We ran PBEsol (partly with r2SCAN force constants) + T-matrix and Boltzmann transport on Ti on Ga's site in wurtzite GaN (P63mc) (charge +1, no free-carrier scattering, 1e20 defects/cm³) (remark: the same calculation in r2SCAN missed its lab check on dopants that give free carriers; the defect's scattering is probably a little low; from a small supercell, whose images affect the defect strongly) and found that its lattice thermal conductivity at 300 K (perpendicular to c) is 170 W/(m K) and its lattice thermal conductivity at 300 K (along c) is 164 W/(m K).
We ran r2SCAN + T-matrix and Boltzmann transport on W on Si's site in 4H-SiC (P63mc) (4H polytype, quasi-cubic (k) Si site, charge +2, no free-carrier scattering, averaged over directions) (remark: this method missed its lab check on dopants that give free carriers; the defect's scattering is probably a little low) and found that its lattice thermal conductivity at 300 K (1e17 defects/cm³) is 421 W/(m K), its lattice thermal conductivity at 300 K (1e18 defects/cm³) is 380 W/(m K), its lattice thermal conductivity at 300 K (1e19 defects/cm³) is 277 W/(m K) and its lattice thermal conductivity at 300 K (1e20 defects/cm³) is 126 W/(m K).
We ran r2SCAN + T-matrix and Boltzmann transport on lead incorporated on the germanium sublattice in zinc blende GeSi (ordered cell, neutral defect density 1e20 cm⁻³) (remark: this method missed its lab check; the real, disordered material conducts heat much less well) and found that its lattice thermal conductivity at 300 K (with only the defect's mass change) is 44.3 W/(m K) and its lattice thermal conductivity at 300 K (with only the defect's force-constant change) is 97.4 W/(m K).
When an interstitial zinc atom in wurtzite aluminium nitride (q = +2, defect density 1×10²⁰ cm⁻³, without phonon-carrier scattering) is calculated with PBEsol (partly with r2SCAN force constants) + T-matrix and Boltzmann transport (remark: the same calculation in r2SCAN missed its lab check on dopants that give free carriers; the defect's scattering is probably a little low), the lattice thermal conductivity at 300 K (perpendicular to c) is 113 W/(m K) and the lattice thermal conductivity at 300 K (along c) is 101 W/(m K).
We ran PBEsol (partly with r2SCAN force constants) + T-matrix and Boltzmann transport on an interstitial oxygen atom in cubic aluminium antimonide (q = -2, defect density 1×10²⁰ cm⁻³, without phonon-carrier scattering) (remark: the same calculation in r2SCAN missed its lab check on dopants that give free carriers; the defect's scattering is probably a little low) and found that its lattice thermal conductivity at 300 K (with only the defect's force-constant change, as if it had no mass) is 16.8 W/(m K).
When an interstitial oxygen atom in cubic boron nitride (q = +1, S = 1/2, no scattering by free electrons or holes) is calculated with HSE06 (partly with r2SCAN force constants) + T-matrix and Boltzmann transport (remark: the same calculation in r2SCAN missed its lab check on dopants that give free carriers; the defect's scattering is probably a little low; leaves out scattering by the defect's spin or reorientation; from a small supercell, whose images affect the defect strongly), the lattice thermal conductivity at 300 K (1e17 defects/cm³) is 903 W/(m K), the lattice thermal conductivity at 300 K (1e18 defects/cm³) is 889 W/(m K), the lattice thermal conductivity at 300 K (1e19 defects/cm³) is 786 W/(m K), the lattice thermal conductivity at 300 K (1e20 defects/cm³) is 483 W/(m K) and the lattice thermal conductivity at 300 K (1e21 defects/cm³) is 211 W/(m K).
We ran PBEsol (partly with r2SCAN force constants) + T-matrix and Boltzmann transport on substitutional nitrogen in diamond cubic elemental silicon (charge state 0, 1 unpaired spin, N displaced from the lattice site) (remark: the same calculation in r2SCAN missed its lab check; leaves out scattering by the defect's spin or reorientation; from a small supercell, whose images affect the defect strongly; sensitive to a small gap between the defect's levels) and found that its lattice thermal conductivity at 300 K (1e17 defects/cm³) is 131 W/(m K), its lattice thermal conductivity at 300 K (1e18 defects/cm³) is 129 W/(m K), its lattice thermal conductivity at 300 K (1e19 defects/cm³) is 113 W/(m K), its lattice thermal conductivity at 300 K (1e20 defects/cm³) is 68.6 W/(m K) and its lattice thermal conductivity at 300 K (1e21 defects/cm³) is 26.6 W/(m K).
When barium incorporated on the aluminum sublattice in α-aluminium oxide (charge state -1, off-center Ba, free-carrier scattering neglected, defect concentration 1×10²⁰ cm⁻³, directionally averaged) is calculated with r2SCAN + T-matrix and Boltzmann transport (remark: this method missed its lab check on dopants that give free carriers; the defect's scattering is probably a little low), the lattice thermal conductivity at 300 K (with only the defect's force-constant change) is 31.8 W/(m K).
When C on O's site in bixbyite In2O3 (Ia-3) (charge +4, C relaxed off the site, like an interstitial beside a vacancy, no free-carrier scattering, 1e20 defects/cm³) is calculated with r2SCAN + T-matrix and Boltzmann transport (remark: this method missed its lab check on dopants that give free carriers; the defect's scattering is probably a little low; the change in the bonds probably reaches beyond the atoms calculated; rough, as an atom is too loosely held to be harmonic), the lattice thermal conductivity at 300 K (free paths limited by boundaries to 20 nm) is 2.90 W/(m K), the lattice thermal conductivity at 300 K (free paths limited by boundaries to 100 nm) is 4.21 W/(m K) and the lattice thermal conductivity at 300 K (free paths limited by boundaries to 1000 nm) is 6.58 W/(m K).
When lanthanum incorporated on the gallium sublattice in rhombohedral ZnInGaO$_{4}$ (IGZO) (R3m) (ordered model, q = 0, defect density 1e20 cm⁻³, orientational average) is calculated with HSE06 (partly with r2SCAN force constants) + T-matrix and Boltzmann transport (remark: the same calculation in r2SCAN missed its lab check; the real, disordered material conducts heat much less well), the lattice thermal conductivity at 300 K (with only the defect's mass change) is 23.7 W/(m K) and the lattice thermal conductivity at 300 K (with only the defect's force-constant change) is 20.8 W/(m K).
We ran PBEsol (partly with r2SCAN force constants) + T-matrix and Boltzmann transport on antimony incorporated on the gallium sublattice in corundum-type gallia (defects of charge +2 at 1×10²⁰ cm⁻³, no scattering by free electrons or holes, mean over crystal directions) (remark: the same calculation in r2SCAN missed its lab check on dopants that give free carriers) and found that its lattice thermal conductivity at 300 K (with only the defect's mass change) is 14.6 W/(m K).
When silicon incorporated on the phosphorus sublattice in zinc blende indium(III) phosphide (q = -1, defect density 1×10²⁰ cm⁻³, without phonon-carrier scattering) is calculated with HSE06 (partly with r2SCAN force constants) + T-matrix and Boltzmann transport (remark: the same calculation in r2SCAN missed its lab check on dopants that give free carriers; the defect's scattering is probably a little low; the change in the bonds probably reaches beyond the atoms calculated), the lattice thermal conductivity at 300 K (free paths limited by boundaries to 20 nm) is 4.72 W/(m K), the lattice thermal conductivity at 300 K (free paths limited by boundaries to 100 nm) is 12.6 W/(m K) and the lattice thermal conductivity at 300 K (free paths limited by boundaries to 1000 nm) is 31.8 W/(m K).